{"formula": "C₁₃H₁₃NO₃", "sg": "P2₁", "xc": "r2SCAN+rVV10", "ΔE(VB1–VB2) [eV]": 0.00}
{"formula": "CsPrS₂O₈", "sg": "Pnna", "xc": "r²SCAN", "ΔE(VB1–VB2) [eV]": 0.00}
{"formula": "CdNaFrSe₂", "sg": "I-4m2", "xc": "r2SCAN+rVV10", "ΔE(VB1–VB2) [eV]": 0.06}
{"formula": "Ag₂RbCs₃Sb₂", "sg": "Pm", "xc": "r2SCAN+rVV10", "ΔE(VB1–VB2) [eV]": 0.20}
{"formula": "Cu₂AgCsBr₄", "sg": "I222", "xc": "r2SCAN+rVV10", "ΔE(VB1–VB2) [eV]": 0.55}
{"formula": "CuBaKH₄", "sg": "P2₁/m", "xc": "r²SCAN", "ΔE(VB1–VB2) [eV]": 0.23}
{"formula": "TiRb₂Cl₄F₂", "sg": "C2/m", "xc": "r2SCAN+rVV10", "ΔE(VB1–VB2) [eV]": 0.30}
{"formula": "ZnCdTe₂", "sg": "P3m1", "xc": "r2SCAN+rVV10", "ΔE(VB1–VB2) [eV]": 0.00}
{"formula": "PbNaClF₂", "sg": "Cmcm", "xc": "r²SCAN", "ΔE(VB1–VB2) [eV]": 0.08}
{"formula": "Ca₂KRbSb₂", "sg": "P4mm", "xc": "r2SCAN+rVV10", "ΔE(VB1–VB2) [eV]": 0.04}
{"formula": "LiTi₂As₃O₁₂", "sg": "R-3c", "xc": "r²SCAN", "ΔE(VB1–VB2) [eV]": 0.04}
{"formula": "TmCsO₂", "sg": "R-3m", "xc": "r²SCAN", "ΔE(VB1–VB2) [eV]": 0.06}
{"formula": "C10H24Cl2GeP2", "sg": "C2/c", "xc": "r2SCAN+rVV10", "ΔE(VB1–VB2) [eV]": 0.00}
{"formula": "ScY₃O₆", "sg": "Cmc2₁", "xc": "r²SCAN", "ΔE(VB1–VB2) [eV]": 0.06}
{"formula": "Bi₂PdRb₂", "sg": "Cmcm", "xc": "r2SCAN+rVV10", "ΔE(VB1–VB2) [eV]": 0.00}
{"formula": "Cs₆HBr₅", "sg": "C2/m", "xc": "r2SCAN+rVV10", "ΔE(VB1–VB2) [eV]": 1.64}